HSE06 hybrid DFT run on Al2CO in Pna21 finished: calculated smallest valence-to-conduction band separation at the same k-point = 4.42 eV